Computed values

interstitial C at the coincidence interface of C54 TiSi2(001) with N-terminated wurtzite AlN(000-1), energetically preferred site, 0.79 nm² of interface per solute atom, supercell of 4:9 surface unit cells, rotated 0.1°, strain on AlN 2.5% and 1.9%, cell setting with a shortest and c longest
functional: r2SCAN
remark: an idealized interface, with no sites tried inside the AlN
minimum C-Si distance from the solute: 1.96 Å
minimum C-Ti distance from the solute: 2.59 Å
Bader charge of the C solute: -2.55 e
Voronoi volume VV of solute C: 11.3 Å3